DFT results

Br-adsorbed TiN(100) (θ = 8.4 Br/nm², initially adsorbate-free surface), surface area of 0.71 nm² per cell by r2SCAN+rVV10 → mean atoms-in-molecules (AIM) charge by Bader partitioning for added Br with Ti coordination number 1 -0.45 e, mean Br-Ti bond length for added Br bonded to 1 Ti 2.376 Å
metathesis reaction Co(CH2CHCH2)(CO)3 + Zn(C2H5)2 → Co(C2H5)(CO)3 + Zn(CH2CHCH2)(C2H5) in the gas phase by r2SCAN-D4//ωB97X-D3(BJ) (remark: not checked against measurements) → 298 K reaction enthalpy 82.6 kJ/mol
zinc-blende SiGe (F-43m, no. 216), B–vacancy complex (B_Ge–V_Si), ordered-alloy cell, N↑ − N↓ equivalent to 2 μB with defect charge -1 and 1 μB with defect charge -2 by HSE06 + one-dimensional multiphonon theory (remark: the spin is unsure; the pair isn't bound at some charges; from an extrapolated curve; such values missed their lab check badly, and real capture can be far faster) → electron capture cross section by direct multiphonon emission at 300 K for the defect in charge state -1 1.5e-16 cm², electron capture cross section by direct multiphonon emission at 150 K for the defect in charge state -1 6e-17 cm², electron capture cross section by direct multiphonon emission at 450 K for the defect in charge state -1 2.1e-16 cm², electron capture coefficient Cn at 300 K by direct multiphonon capture, initial charge state -1 3.1e-09 cm³/s, Ea of the electron capture cross section around 300 K, defect initially in charge state -1 0.02 eV
LuSi (Cmcm), randomly placed Si vacancies, 6.2 per 100 lattice sites, or 12% of the Si sites, atoms at rest, averaged over directions by PBEsol + Kubo-Greenwood (remark: not checked against measurements) → ρ_res 127 μΩ-cm, residual electrical resistivity normalized by defect concentration 20 μΩ cm per % of sites
CN adsorbed on Ni/Si-terminated NiSi(111) by rev-vdW-DF2 (remark: this method missed its lab check) → formation energy (gas-phase references: CH4, NH3, H2) 2.26 eV
amorphous HfO2 with 6.7 OH per nm², reaction O-[C4H12NSi]* + HfCl4 → O-HfCl3* + [C4H12NSi]Cl at a full inhibitor layer of bis(dimethylamino)dimethylsilane (bound by SiMe2(NMe2)2 + H* → SiC4H12N* + C2H7N; 1.7 per nm²), less one molecule per cell,, 1.19 nm² cell, gas at 10 Pa by transition-state theory on ωB97M-V//r2SCAN+rVV10 (remark: not checked against measurements; from a constrained structure, not a true saddle; one patch of a glass that a learned potential made; other bonds change too; with estimated vibrations) → lg(k/s⁻¹) for the reaction starting from the adsorbed state, 250 °C -5.6
amorphous multicomponent oxide with In, Ga and Zn cations in a mole ratio of 5:1:3, O atom (neighbours Zn at 2.08 Å (which has 4 O), In at 2.14 Å (5 O), In at 2.15 Å (5 O), In at 2.28 Å (6 O); 2.69 Å from the defect) at an O vacancy (charge 0; the missing O was bonded to 2 In and 2 Zn; nearest metals In at 1.4 Å, Zn at 1.8 Å, Zn at 2.6 Å, In at 2.6 Å and Zn at 3.1 Å) by r2SCAN meta-GGA (remark: such values missed their lab check; a learned potential made the glass) → electric quadrupole coupling constant C_Q of the O-17 nucleus -2.82 MHz, asymmetry parameter of the nuclear quadrupole interaction 0.81
slab model of the orthorhombic Pca21 ZrO2 (001) surface (free-standing, 6 cation layers), NH-for-O substitution on both sides, 2 per side per 27 Å² cell, polar c-axis, sides named by the as-cut polarization direction by LDA on r2SCAN+rVV10 geometries (remark: not checked against measurements; the film left that phase as it relaxed, and what it became depends on the search) → slab excess energy over the bulk crystal and isolated NH3 and H2O at 0 K, divided by the combined area of both faces 3.040 J/m², formation energy relative to bulk monoclinic P21/c and gas-phase NH3 and H2O at 0 K 884.2 meV per cation
Al,Y-codoped m-Hf0.5Zr0.5O2 (P21/c), 3.12% Al and 3.12% Y per cation site, compensating V_O on 1.56% of O sites, zero external stress, random alloy modelled by one Hf15Zr15AlYO63 SQS by HSE06 hybrid DFT (remark: not checked against measurements) → computed energy band gap (counting any defect levels) 5.4 eV
(B, Ta) co-doped anatase TiO2 (1 B_Ti + 1 Ta_Ti in 8 f.u.), space group P1, fully optimized lattice, most stable atomic arrangement found, axes referred to ideal anatase with a ≤ b by r2SCAN+rVV10 (remark: this method missed its lab check; the cell is polar, so this may be a frozen ferroelectric's response) → soft-mode frequency along the a axis 127 cm^-1, soft TO mode frequency for E ∥ b 259 cm^-1, frequency of the soft mode polarized along c 282 cm^-1, fraction of the a-axis ionic permittivity due to the soft mode 0.14, fractional soft-mode contribution to ε_ion along b 0.20, Δε_soft/ε_ion along c 0.16
the reaction CFO* → CF* + O* on Co(0001) by rev-vdW-DF2 → r(O···C) of the scissile bond in the transition structure 1.77 Å, modulus of the imaginary harmonic frequency of the transition structure on a rigid slab 512 cm^-1, net QTAIM charge on the adsorbate in the transition state -1.04 e, ZPE correction to the forward barrier -0.06 eV
ligand substitution in aqueous medium ([Zr(OH)4(H2O)2] + C2H5NO2 ⇄ [Zr(C2H4NO2)(OH)3(H2O)] + 2 H2O), ligand, in any protonation state: glycinate by DLPNO-CCSD(T)/CBS//B3LYP-D4 plus ωB97M-V/SMD solvation with no outer waters (remark: not checked against measurements, and ωB97M-V/SMD's mean absolute error on binding constants is 8.1 log units) → log K at 25 °C 7.4
wurtzite AlN alloyed with Ca and Ge at 4.17% and 4.17% of the cation sites, respectively, σ = 0, monodomain, single SQS configuration, Al44Ca2Ge2N48 by DFT (PBEsol) (remark: the same calculation in r2SCAN+rVV10 missed its lab check) → piezoelectric coefficient d33 6.4 pm/V, piezoelectric coefficient d31 -2.7 pm/V, piezoelectric coefficient d15 -3.5 pm/V, d33,f of a substrate-clamped film along the c axis 4.67 pm/V
Si on Hf's site in a stack of amorphous HfO2 and amorphous SiO2 between TiN(001) electrodes with 1.7 more O per nm², 3.4 Å from the electrode's outer plane at interface 1 (with the amorphous HfO2), in the amorphous HfO2, at a site bonded to 1 N + 6 O, 8.6×10¹³ per cm² by r2SCAN meta-GGA (remark: one site in one model; not checked against measurements) → E_form at the electrode EF (vs. Si and hcp Hf) 3.17 eV
CpH adsorbed on Si-terminated ZrSi2(021) (axes c < a < b) by optB88-vdW//rev-vdW-DF2 (remark: the same calculation in rev-vdW-DF2 missed its lab check on binding energies) → harmonic Gibbs free energy of adsorption at 10 Pa and 200 °C -0.07 eV, harmonic Gibbs free energy of adsorption at 10 Pa and 300 °C 0.21 eV, harmonic Gibbs free energy of adsorption at 10 Pa and 400 °C 0.49 eV
clean (110) surface of NiAl, surface Ni atom (bonded to H, 6 Al and 4 Ni, and to Si of the adsorbate; level with the adsorbate-free surface's top heavy atom; one of 2 alike) beside intact adsorbed Si2H6, θ = 1.08 nm⁻² by RPBE ΔSCF on r2SCAN+rVV10 geometries (remark: its lab check passed, but had no case like this; partly dissociated, with a bond stretched by over 18%) → binding energy Eb of the nickel 2p3/2 level with respect to the Fermi energy after calibration to one experimental line 853.21 eV, Ni 2p3/2 core-level shift with respect to the substrate line 0.34 eV
monoclinic (P21/c) ZrO2 with Ge on 6.25% of the cation sites, clamped to the polar phase's (111) plane at -2% biaxial strain, in its own lowest orientation, one quasi-random Zr30Ge2O64 cell by r2SCAN+rVV10 (remark: the monoclinic phase is strongly distorted) → effective number of nearest neighbors of Ge 5.3, average first-shell bond length of Ge 1.894 Å, effective number of nearest neighbors of Zr 6.2, average first-shell bond length of Zr 2.120 Å, effective number of nearest neighbors of O 3.1, average first-shell bond length of O 2.102 Å
clean Si(111)-2×2 with adatoms, band of the umbrella of GeH3 bonded to Si (one mode per cell) at the reacting site after the step GeH4(g) → GeH3* + H* (at an adatom and the nearest rest atom (bare Si and bare Si)), in-plane cell area of 1.5 nm² by r2SCAN+rVV10 (remark: the product may have lower forms) → ω_harm 772 cm^-1, vibrational wavenumber in the harmonic approximation with hydrogen exchanged for deuterium 554 cm^-1
short-circuited CoSi2(001)/Hf0.5Zr0.5O2(001)/CoSi2(001) capacitor with a ferroelectric Pca2_1 film and Si-terminated electrodes, 6-cation-layer single-domain film, chemically ordered alloy, fluorite-type CoSi2 electrodes strained to match it, atomically abrupt interfaces, cubic fluorite as the polarization reference by LDA on r2SCAN+rVV10 geometries (remark: not checked against measurements; the electrode is strained by up to 5.1%; the film is so thin that its interfaces distort its middle) → E⊥ in the film (normal to the film plane, negative if opposing P) -0.4 MV/cm
clean platinum (111) surface, reaction Hf(NEtMe)4 → Hf(NEtMe)3* + NEtMe* (Hf(NEtMe)4 = tetrakis(ethylmethylamido)hafnium), A = 1.07 nm² per cell by RPBE//r2SCAN+rVV10 (remark: not checked against measurements; its electronic state is in doubt) → energy of the adsorbed products relative to the separated reactants 0.46 eV
H-covered 3C-SiC(001)-2×1, band of the bend of SiH bonded to two C and Si (the higher in wavenumber of 2 such; 3 modes per cell) at the reacting site before the step CH3(g) + H* → CH4(g) (at a surface Si atom), in-plane cell area of 1.5 nm² by DFT (PBEsol) (remark: less sure, as it couples to atoms that were held) → intensity-weighted ⟨ν̃_harm⟩ 707 cm^-1
rutile TiO2 supercell (16 formula units) containing 2 oxygen vacancies and 4 Al substituting for Ti, most favorable arrangement found, cell and ions relaxed, space group C2/m, axes referred to ideal rutile, a ≤ b by PBEsol on r2SCAN+rVV10 geometries (remark: not checked against measurements) → mean Born effective charge Z*aa of Ti 4.68 e, average Born effective charge of Ti along the b axis 4.57 e, average Born effective charge of Ti along the c axis 6.37 e, mean Born effective charge Z*aa of Al 3.79 e, average Born effective charge of Al along the b axis 3.87 e, average Born effective charge of Al along the c axis 3.43 e
initially bare CoSi2(111), ending in a Si-Co-Si trilayer, after adsorbing 16.4 H per nm², surface area of 1.10 nm² per cell by r2SCAN+rVV10 (remark: from a provisional projection) → baseline mean ICOHP per surviving Co–Si back bond, prior to modification, surface Co that goes on to bond 1 added H -2.06 eV, final-state average ICOHP of the unbroken back bonds to Si of surface Co atoms having 1 added H neighbours -1.96 eV
amorphous AlF3 model, reaction Al(HCOO)* + F* + HCOOH(g) → Al(HCOO)2* + HF(g) at a top Al atom (originally bonded to 5 F), surface area of 1.39 nm² per cell by r2SCAN+rVV10 (remark: not checked against measurements; a state may be metastable; one site of one small amorphous model) → reaction energy of the ligand's uptake 0.33 eV